Simulation summary

With r²SCAN+rVV10, we obtain for the reaction Si-O + HBr → Si-Br + H-O of one molecule with one Si-O bond in amorphous SiO2 with one OH group to six Si (modelled as Si36O75H6) (at one 1.64 Å bond picked for a low transition state, with the attacked Si bonded to 4 O, and the leaving O to 2 Si at an angle of 125° to the bond, before the molecule comes) (remark: the glass is a bond-switching model) a Bader charge of the attacked Si of 3.26 e and a Bader charge of the leaving O of -1.63 e.
Calculations on the reaction Si-Si + HCl → Si-Cl + H-Si of one molecule with one Si-Si bond in amorphous SiOₓ with x = 1.75 (modelled as Si40O70) (at one 2.3 Å bond picked for a low product, with the attacked Si bonded to 3 O and 1 Si, and the leaving Si to 3 O and 1 Si at angles of 110°, 110° and 111° to the bond, at the transition state) with r²SCAN+rVV10 (remark: the glass is a bond-switching model; other bonds change too; the highest of 2 saddles) yield a Bader charge of the attacked Si of 3.15 e, a Bader charge of the leaving Si of 3.12 e, a Bader charge of the molecule's Cl of -0.70 e and a Bader charge of the transferred H of -0.76 e.
With r²SCAN+rVV10, we obtain for the reaction Si-O + HF → Si-F + H-O of one molecule with one Si-O bond in amorphous phase of Na2Si2O5 (at one 1.67 Å bond picked as typical, with the attacked Si bonded to 4 O, and the leaving O to 2 Si at an angle of 128° to the bond, in the product) (remark: a learned potential made the glass; other bonds change too) a Bader charge of the attacked Si of 3.24 e, a Bader charge of the leaving O of -1.48 e, a Bader charge of the molecule's F of -0.88 e and a Bader charge of the transferred H of 0.65 e.
Calculations on the reaction Si-C + CH3OH → Si-OCH3 + H-C of one molecule with one Si-C bond in CH2-bridged OSG (SiCOH) with CH2 at 25% of the bridging sites (modeled as Si32C16O48H32) (at one 1.85 Å bond picked as typical, with the attacked Si bonded to 2 O and 2 C, and the leaving C to 2 H and 2 Si at angles of 109°, 109° and 110° to the bond, at the transition state) with r²SCAN+rVV10 (remark: the glass is a bond-switching model) yield a Bader charge of the attacked Si of 3.06 e, a Bader charge of the leaving C of -1.32 e, a Bader charge of the molecule's O of -1.27 e and a Bader charge of the transferred H of 0.37 e.
Calculations on the reaction Si-O + HBr → Si-Br + H-O of one molecule with one Si-O bond in amorphous phase of Hf2Si2O5N2 (at one 1.59 Å bond picked as typical, with the attacked Si bonded to 4 O, and the leaving O to 1 Si and 1 Hf at an angle of 129° to the bond, before the molecule comes) with r²SCAN+rVV10 (remark: a learned potential made the glass) yield a Bader charge of the attacked Si of 3.24 e and a Bader charge of the leaving O of -1.50 e.
With r²SCAN+rVV10, we obtain for the reaction Si-C + CH3OH → Si-OCH3 + H-C of one molecule with one Si-C bond in amorphous SiBCN (hydrogen content 8 at.%, cell composition Si28B24N54C8H10) (at one 1.9 Å bond picked as typical, with the attacked Si bonded to 3 N and 1 C, and the leaving C to 2 B and 2 Si at angles of 99°, 107° and 119° to the bond, in the product) (remark: the glass is a bond-switching model) a Bader charge of the attacked Si of 3.09 e, a Bader charge of the leaving C of -2.04 e, a Bader charge of the molecule's O of -1.38 e and a Bader charge of the transferred H of 0.06 e.
Calculations on the reaction Si-CH3 + H2S → Si-SH + CH4 of one molecule with one Si-CH3 bond in Si30C10O55H30 supercell representing OSG (SiCOH) with 1 terminal methyl per 3 Si (at one 1.84 Å bond picked as typical, with the attacked Si bonded to 3 O and 1 C, and the leaving C to 3 H and 1 Si at angles of 107°, 113° and 114° to the bond, before the molecule comes) with r²SCAN+rVV10 (remark: the glass is a bond-switching model) yield a Bader charge of the attacked Si of 3.15 e and a Bader charge of the leaving C of -0.79 e.
With r²SCAN+rVV10, we obtain for the reaction Si-O + HCl → Si-Cl + H-O of one molecule with one Si-O bond in amorphous SiOCN (hydrogen content 11 at.%, cell composition Si40O40N18C10H14) (at one 1.66 Å bond picked as typical, with the attacked Si bonded to 2 O, 1 N and 1 C, and the leaving O to 2 Si at an angle of 120° to the bond, before the molecule comes) (remark: the glass is a bond-switching model) a Bader charge of the attacked Si of 3.07 e and a Bader charge of the leaving O of -1.63 e.
With r²SCAN+rVV10, we obtain for the reaction Si-CH3 + H2S → Si-SH + CH4 of one molecule with one Si-CH3 bond in Si22C22O33H66 supercell representing low-k OSG (SiCOH) with one terminal methyl per Si (at one 1.84 Å bond picked as typical, with the attacked Si bonded to O at 1.62, O at 1.63, O at 1.63 and C at 1.84 Å, and the leaving C to 3 H and 1 Si at angles of 111°, 111° and 111° to the bond, before the molecule comes) (remark: the glass is a bond-switching model) a Bader charge of the attacked Si of 3.16 e and a Bader charge of the leaving C of -0.74 e.
Calculations on the reaction Si-O + NH3 → Si-NH2 + H-O of one molecule with one Si-O bond in amorphous SiOₓ with x = 1.5 (modelled as Si44O66) (at one 1.63 Å bond picked for a low transition state, with the attacked Si bonded to 3 O and 1 Si, and the leaving O to 2 Si at an angle of 157° to the bond, in the product) with r²SCAN+rVV10 (remark: the glass is a bond-switching model) yield a Bader charge of the attacked Si of 2.52 e, a Bader charge of the leaving O of -1.52 e, a Bader charge of the molecule's N of -1.62 e and a Bader charge of the transferred H of 0.64 e.
With r²SCAN+rVV10, we obtain for the reaction Si-O + CH3OH → Si-OCH3 + H-O of one molecule with one Si-O bond in amorphous phase of La2Si2O7 (at one 1.64 Å bond picked as typical, with the attacked Si bonded to 4 O, and the leaving O to 1 Si and 2 La at angles of 95° and 118° to the bond, before the molecule comes) (remark: a learned potential made the glass) a Bader charge of the attacked Si of 3.22 e and a Bader charge of the leaving O of -1.51 e.
With r²SCAN+rVV10, we obtain for the reaction Si-O + NH3 → Si-NH2 + H-O of one molecule with one Si-O bond in amorphous ZrSiO4 (at one 1.64 Å bond picked as typical, with the attacked Si bonded to 4 O, and the leaving O to 2 Si at an angle of 120° to the bond, with the molecule beside it, before it reacts) (remark: a learned potential made the glass; other bonds change too) a Bader charge of the attacked Si of 3.24 e, a Bader charge of the leaving O of -1.62 e, a Bader charge of the molecule's N of -1.27 e and a Bader charge of the transferred H of 0.45 e.
With r²SCAN+rVV10, we obtain for the reaction Si-O + CH3OH → Si-OCH3 + H-O of one molecule with one Si-O bond in amorphous phase of Si2N2O (at one 1.64 Å bond picked as typical, with the attacked Si bonded to 1 O and 3 N, and the leaving O to 2 Si at an angle of 114° to the bond, in the product) (remark: a learned potential made the glass; other bonds change too; the attacked bond doesn't fully break) a Bader charge of the attacked Si of 3.13 e, a Bader charge of the leaving O of -1.57 e, a Bader charge of the molecule's O of -1.42 e and a Bader charge of the transferred H of 0.69 e.
With r²SCAN+rVV10, we obtain for the reaction Si-N + HCl → Si-Cl + H-N of one molecule with one Si-N bond in amorphous phase of Si4O5N2 (at one 1.84 Å bond picked for a low product, with the attacked Si bonded to 3 O and 1 N, and the leaving N to 3 Si at angles of 110° and 142° to the bond, before the molecule comes) (remark: a learned potential made the glass) a Bader charge of the attacked Si of 3.19 e and a Bader charge of the leaving N of -2.26 e.
Calculations on the reaction Si-Si + HCl → Si-Cl + H-Si of one molecule with one Si-Si bond in silicon-rich amorphous SiN:H containing 13 at.% hydrogen (modeled as Si52N56H16) (at one 2.44 Å bond picked as typical, with the attacked Si bonded to 3 N and 1 Si, and the leaving Si to 3 N and 1 Si at angles of 90°, 114° and 119° to the bond, with the molecule beside it, before it reacts) with r²SCAN+rVV10 (remark: the glass is a bond-switching model) yield a Bader charge of the attacked Si of 2.32 e, a Bader charge of the leaving Si of 2.26 e, a Bader charge of the molecule's Cl of -0.36 e and a Bader charge of the transferred H of 0.24 e.